First-principles data

cobalt disilicide (Fm3̄m), suspended (111)-oriented film, 2.45 nm in thickness,, 24-atomic-layer slab, Si-terminated on both sides, unrelaxed spacing of 0.77 Å to the subsurface Co layer, T = 300 K, transport along [101̄], projected onto atomic spheres
functional: r2SCAN
relative contribution of atomic layer 7 from the top (silicon) to the ballistic conductance: 1.2 %
relative contribution of atomic layer 8 from the top (cobalt) to the ballistic conductance: 9.1 %
relative contribution of atomic layer 9 from the top (silicon) to the ballistic conductance: 1.1 %
relative contribution of atomic layer 10 from the top (silicon) to the ballistic conductance: 1.2 %
relative contribution of atomic layer 11 from the top (cobalt) to the ballistic conductance: 8.5 %
relative contribution of atomic layer 12 from the top (silicon) to the ballistic conductance: 1.1 %

moly disilicide (I4/mmm), suspended (101)-oriented film, 0.59 nm in thickness,, 6 atomic layers, Si termination top and bottom, bulk-truncated d12(Si–Mo) = 0.99 Å, ordered Cl adatoms (7.4 nm⁻²) on the top face only, 300 K, I ∥ [010], site-projected within atomic spheres
functional: r2SCAN
remark: the adsorbed atoms are so close that they probably repel and overlap
fraction of the ballistic conductance carried by the adsorbed Cl atoms: 1.0 %
relative contribution of atomic layer 1 from the top (silicon) to the ballistic conductance: 1.7 %
relative contribution of atomic layer 2 from the top (molybdenum) to the ballistic conductance: 30.7 %
relative contribution of atomic layer 3 from the top (silicon) to the ballistic conductance: 2.5 %
relative contribution of atomic layer 4 from the top (silicon) to the ballistic conductance: 2.5 %
relative contribution of atomic layer 5 from the top (molybdenum) to the ballistic conductance: 50.9 %

nickel monoaluminide (Pm3̄m), suspended (110)-oriented film, 1.82 nm in thickness,, thickness: 9 atomic layers, top-side adsorbate: ordered H at 8.6 atoms/nm², temperature: 300 K, transport direction: [001], partitioning: atomic-sphere projection
functional: r2SCAN
relative contribution of atomic layer 6 from the top (aluminum and nickel) to the ballistic conductance: 11.6 %
relative contribution of atomic layer 7 from the top (aluminum and nickel) to the ballistic conductance: 11.9 %
relative contribution of atomic layer 8 from the top (aluminum and nickel) to the ballistic conductance: 12.3 %
relative contribution of atomic layer 9 from the top (aluminum and nickel) to the ballistic conductance: 14.1 %

WSi2 (I4/mmm), free-standing 1.28 nm diameter [001] nanowire, 75 atoms per repeat, as W25Si50, 300 K, current along the wire, by projection on atomic spheres
functional: r2SCAN
fraction of the ballistic conductance carried by undercoordinated atoms: 75.0 %

CuAl2 (I4/mcm), free-standing 1.87 nm thick (101) film, 30 atomic layers, both faces Al-terminated and cut 0.34 Å above the next Cu layer, 300 K, current along [1-1-1], by projection on atomic spheres
functional: r2SCAN
relative contribution of atomic layer 1 from the top (aluminum) to the ballistic conductance: 2.5 %
relative contribution of atomic layer 2 from the top (copper) to the ballistic conductance: 5.3 %
relative contribution of atomic layer 3 from the top (aluminum) to the ballistic conductance: 2.0 %
relative contribution of atomic layer 4 from the top (aluminum) to the ballistic conductance: 1.9 %
relative contribution of atomic layer 5 from the top (copper) to the ballistic conductance: 5.3 %
relative contribution of atomic layer 6 from the top (aluminum) to the ballistic conductance: 2.1 %

molybdenum (Im3̄m), isolated [110] nanowire with a diameter of 1.71 nm, made, resolved by projection on spheres around the atoms, axial current, 300 K, 65 atoms in the 1D unit cell
functional: r2SCAN
remark: the k-mesh may miscount a channel
fraction of the ballistic conductance carried by undercoordinated atoms: 65.0 %

RuAl (Pm-3m), free-standing 0.78 nm thick (111) film, 9 atomic layers, both faces Al-terminated, with 6.5 F atoms/nm² adsorbed in an ordered layer on the top face, 300 K, current along [10-1], by projection on atomic spheres
functional: r2SCAN
fraction of the ballistic conductance carried by the adsorbed F atoms: 1.4 %
relative contribution of atomic layer 1 from the top (aluminum) to the ballistic conductance: 2.0 %
relative contribution of atomic layer 2 from the top (ruthenium) to the ballistic conductance: 30.0 %
relative contribution of atomic layer 3 from the top (aluminum) to the ballistic conductance: 1.3 %
relative contribution of atomic layer 4 from the top (ruthenium) to the ballistic conductance: 15.1 %
relative contribution of atomic layer 5 from the top (aluminum) to the ballistic conductance: 0.7 %

niobium monoarsenide (I4₁md), suspended (100)-oriented film, 0.69 nm in thickness,, 4 atomic layers thick, [010] transport at 300 K, states projected onto atom-centered spheres
functional: r2SCAN
remark: a slightly lower magnetic state may exist
relative contribution of atomic layer 1 from the top (niobium and arsenic) to the ballistic conductance: 30.0 %
relative contribution of atomic layer 2 from the top (niobium and arsenic) to the ballistic conductance: 19.9 %
relative contribution of atomic layer 3 from the top (niobium and arsenic) to the ballistic conductance: 20.0 %
relative contribution of atomic layer 4 from the top (niobium and arsenic) to the ballistic conductance: 30.1 %